DFT results

[r2SCAN+rVV10] one N atom on free-standing graphene bearing a 21.8° tilt boundary built from pentagons and heptagons, in its as-landed position: harmonic wavenumber of the guest with the sheet held still (highest mode) = 1027 cm-1, harmonic wavenumber of the guest with the sheet held still (2nd highest mode) = 729 cm-1, harmonic wavenumber of the guest with the sheet held still (3rd highest mode) = 375 cm-1
[DFT-r2SCAN] Ge [Fd3̄m], C substituting for Ge at the Lomer dislocation, Burgers vector 1/2⟨110⟩, line along ⟨110⟩, glide plane (001), core structure: 5/7 ring, one defect per 16.1 Å of line (remark: the crystal between the cell's cores is strongly sheared): distance from C to its nearest atom (at the core, charge 0) = 2.01 Å, Löwdin charge of C (at the core, charge 0) = -0.67 e, distance of its best site from the core's centre (charge 0) = 4.5 Å, excess Voronoi volume of its best site in the clean core (charge 0) = -10.7 %
[ωB97X-D3(BJ)] transition state of the gas-phase abstraction Rh(EtCp)(chd) + H → Rh(cyclo[CH2CHCHCHCHCH])(EtCp) + H2, doublet path; chd: 1,3-cyclohexadiene: magnitude of the imaginary frequency = 1227 cm-1, total Hirshfeld charge on the first reactant's atoms = 0.05 e, net spin population on the first reactant's atoms = 0.48
[r2SCAN+rVV10] α-AlF3(01-12) at its sixfold site, ligand transfer F* + Si(CH3)3(NMe2) → NMe2* + SiF(CH3)3, which hands NMe2 to a top Al atom (originally bonded to 6 F), 1.92 nm² cell: Bader charge of the reacting Al atom at the transition state = 2.63 e, Bader charge of the reacting F atom at the transition state = -0.91 e, Bader charge of the reacting Si atom at the transition state = 2.90 e, Bader charge of the reacting N atom at the transition state = -1.35 e
[PBEsol on rescaled r2SCAN geometries] CoSi₂ [Fm3̄m], O bound to the Co vacancy (remark: not checked against measurements): log10 of the vacancies per host atom needed to trap half of the O (100 °C) = -15.5, log10 of the vacancies per host atom needed to trap half of the O (400 °C) = -8.6, log10 of the vacancies per host atom needed to trap half of the O (800 °C) = -5.3
[r2SCAN on HSE06 geometries] m-HfO₂, Sn dopant on a Hf site complexed with a Sn dopant on a Hf site, charge +1, spin 1/2, about C1 symmetry, nucleus: Hf with 7 O at 2.04 to 2.24 Å, 2.24 Å from the atom with the most spin: net spin on the atom (in its Voronoi cell) = -0.012 electrons
[r2SCAN on HSE06 geometries] alpha-Al₂O₃, C dopant on an O site complexed with a Hf dopant on an Al site, charge 0, spin 1/2, about C1 symmetry, nucleus: C with 3 Al at 1.91 to 2.01 Å and 1 Hf at 2.05 Å, part of the defect and with the most spin: net spin on the atom (in its Voronoi cell) = 0.738 electrons
[DFT-HSE06] an As vacancy with added H near the interface of pseudomorphic In0.5Ga0.5As on InP(001), 0.8 Å into the In0.5Ga0.5As from interface 1 (remark: one site in one model): net spin moment (charge state 0) = 0.00 μB, length of the H atom's shortest bond, to Ga (charge state 0) = 1.574 Å, intrinsic atomic orbital (IAO) charge of the H atom (charge state 0) = -0.13 e
[HSE06 ΔSCF on r2SCAN geometries] amorphous indium-gallium oxide (1:2 In:Ga), Ga atom (neighbours O at 1.83, 1.91 and 2.02 Å; H at 1.55 Å; nearest metal Ga at 2.92 Å; 1.55 Å from the defect) at an O vacancy holding two H (charge 0; as two H on metals; the missing O was bonded to 3 Ga; nearest metals Ga at 1.9 Å, Ga at 2.3 Å, Ga at 2.7 Å, Ga at 3.0 Å and Ga at 3.3 Å) (remark: not checked against measurements; a learned potential made the glass; includes a lasting rearrangement of the glass): core-level Ga 2p binding-energy shift (relative to its element's mean in the defect-free film) = -0.26 eV
[DFT-r2SCAN] 3C-SiC, P dopant on a Si site complexed with a Si monovacancy, 3C polytype, charge -1, Cs symmetry, atom: the defect's P, with 4 C as neighbours: on-site force constant (stiffest axis, with all other atoms held) = 38.4 eV/Å², on-site force constant (middle axis, with all other atoms held) = 28.7 eV/Å², on-site force constant (softest axis, with all other atoms held) = 25.7 eV/Å²
[TASK on r2SCAN+rVV10 geometries] Te-site-doped 2H-MoTe₂ (P63/mmc) with an atomic ratio N/(Te + N) of 1% (2.6×10²⁰ cm⁻³), layered bulk crystal, periodic neutral dopants, pristine r2SCAN+rVV10 cell, no SOC (remark: not checked against measurements; its carriers are neither clearly free nor bound; the valence band edge is ill-defined): calculated mean energy of the majority-spin impurity band in the gap (above the valence band edge) = 0.11 eV, calculated bottom of the majority-spin impurity band in the gap (above the valence band edge) = 0.09 eV, calculated top of the majority-spin impurity band in the gap (above the valence band edge) = 0.13 eV, filling of the majority-spin impurity band in the gap = 97 %, share on N of the majority-spin impurity band in the gap = 7 %, share on N's neighbors of the majority-spin impurity band in the gap = 14 %
[transition-state theory on r2SCAN+rVV10] SiO₂(101) surface (α-cristobalite) bearing 4.9 OH/nm² as single silanols, reaction O-H* + BCl3 → O-BCl2* + HCl (first ligand exchange), 1.63 nm² supercell (remark: this method missed its lab check on barriers; a lower path may exist; other bonds change too): log10 of the rate constant of crossing the barrier in s⁻¹ (from the adsorbed state, 100 °C) = 7.6, log10 of the rate constant of crossing the barrier in s⁻¹ (from the adsorbed state, 200 °C) = 8.6
[ωB97X-D3(BJ)] the gas-phase insertion WH2Cp2 + SiHCl → WH(SiH2Cl)Cp2: reaction entropy at 298 K and 1 bar = -176.6 J/(mol K), zero-point contribution to the reaction enthalpy = 12.3 kJ/mol
[DFT-r2SCAN] amorphous indium-zinc oxide (1:3 In:Zn), O atom (bonded to 4 Zn; 3.05 Å from the defect) at an O vacancy holding one H (charge +1; as H on metal; the missing O was bonded to 1 In and 3 Zn; nearest metals In at 1.8 Å, Zn at 2.1 Å, Zn at 2.2 Å, Zn at 2.2 Å and In at 3.3 Å) (remark: such values missed their lab check; a learned potential made the glass): quadrupole coupling C_Q of ¹⁷O = 2.11 MHz, field-gradient asymmetry η = 0.67
[HSE06 on r2SCAN geometries] low-density amorphous structure of InGaZnO₄ at 4.75 grams per cubic centimetre, Zn atom (bonded to 4 O; to 3 O without the defect; 2.58 Å from the defect) at interstitial H (charge +1; as a hydroxyl; nearest metals Ga at 2.4 Å, Zn at 2.6 Å, In at 2.7 Å, Ga at 3.2 Å and Zn at 3.3 Å) (remark: such values missed their lab check; a learned potential made the glass; includes a lasting rearrangement of the glass): quadrupole coupling C_Q of ⁶⁷Zn = -40.2 MHz
[rev-vdW-DF2] C adsorbed on Mo(100), carbon in the energetically favored site, area density 1.3 nm⁻²: vibrational frequency of C in the fixed host (lowest of three modes) = 476 cm⁻¹, vibrational frequency of C in the fixed host (middle of three modes) = 477 cm⁻¹, vibrational frequency of C in the fixed host (highest of three modes) = 546 cm⁻¹